Computed values

compound; case; theory; remark; result
α-cristobalite SiO2 cut along the (101) plane and hydroxylated to 4.9 Q³ Si–OH groups per nm²; "etch step (*O)Si(OH)3 + H2O(g) → *OH + Si(OH)4(g) (H2O breaking the last Si-O back bond; once the site has reacted with 2 H2O), 1.63 nm² surface cell"; transition-state theory on HSE06-D3(BJ)//r²SCAN+rVV10; "r2SCAN+rVV10 missed its lab check on barriers; a higher saddle may lie on the way"; "log10 of the elementary-step rate per free surface site in s⁻¹ from the gas at p = 1 Torr and T = 250 °C -8.1; log10 of the elementary-step rate per free surface site in s⁻¹ from the gas at p = 1 Torr and T = 600 °C -4.0; log10 k (k in s⁻¹, reaction from the adsorbed state, 25 °C) -16.1; log10 k (k in s⁻¹, reaction from the adsorbed state, 250 °C) -3.6; log10 k (k in s⁻¹, reaction from the adsorbed state, 600 °C) 3.0"
hydrogen-passivated silicon (110) surface; "reaction SnCl4(g) + H* → SnCl3* + HCl(g) (exchange with a surface group; the two bonds swap partners) at a surface Si atom, 1.25 nm² surface cell"; transition-state theory on r²SCAN+rVV10; not checked against measurements; "common logarithm of the barrier-crossing frequency per free site, in s⁻¹, from the gas at 1 Torr and 400 °C -9.2; common logarithm of the barrier-crossing frequency per free site, in s⁻¹, from the gas at 1 Torr and 600 °C -6.5; common logarithm of the barrier-crossing frequency per free site, in s⁻¹, from the gas at 1 Torr and 800 °C -4.8; common logarithm of the barrier-crossing frequency per free site, in s⁻¹, from the gas at 1 Torr and 1000 °C -3.6; log10 of the surface reaction rate constant in s⁻¹, starting from the adsorbed state, at 400 °C 0.0; log10 of the surface reaction rate constant in s⁻¹, starting from the adsorbed state, at 600 °C 3.0"
clean Si(001)-2×1; reaction SiH3Cl(g) → SiH2Cl* + H* (dissociative adsorption) at the two atoms of one dimer (bare Ge and bare Ge), 2.36 nm² cell; transition-state theory on HSE06-D3(BJ)//r²SCAN+rVV10; r2SCAN+rVV10 missed its lab check on barriers; "common logarithm of the barrier-crossing frequency per free site, in s⁻¹, from the gas at 1 Torr and 400 °C 1.6; common logarithm of the barrier-crossing frequency per free site, in s⁻¹, from the gas at 1 Torr and 600 °C 1.7; common logarithm of the barrier-crossing frequency per free site, in s⁻¹, from the gas at 1 Torr and 800 °C 1.8; common logarithm of the barrier-crossing frequency per free site, in s⁻¹, from the gas at 1 Torr and 1000 °C 1.9; log10 of the surface reaction rate constant in s⁻¹, starting from the adsorbed state, at 400 °C 7.9; log10 of the surface reaction rate constant in s⁻¹, starting from the adsorbed state, at 600 °C 8.7"